## PdLaSb₃ (No. 57)
r²SCAN+rVV10 results
reflectance at a wavelength of 450 nm: 50 %
reflectance at a wavelength of 550 nm: 52 %
reflectance at a wavelength of 633 nm: 54 %
reflectance at a wavelength of 650 nm: 55 %

## Ir₂Nb₃Ta₃ (No. 25)
r2SCAN results
reflectance at a wavelength of 450 nm: 65 %
reflectance at a wavelength of 550 nm: 63 %
reflectance at a wavelength of 633 nm: 64 %
reflectance at a wavelength of 650 nm: 63 %